DFT results

When a Bi2TeO6(010) (Cmce)/NaCl(100) (Fm-3m) stack is calculated with r2SCAN+rVV10, the work of separation (WoS) is 0.659 J/m², the shortest nearest-neighbor distance across the interface is 2.28 Å and the interfacial dipole energy is 1.58 eV.
We ran r2SCAN+rVV10 with HSE06 band edges on the CdTe(110) (F-43m)/NaF(100) (Fm-3m) heterojunction, fit 2 and found that its valence band offset Ev(CdTe) − Ev(NaF) is 4.24 eV and its conduction band offset Ec(CdTe) − Ec(NaF) is -3.30 eV.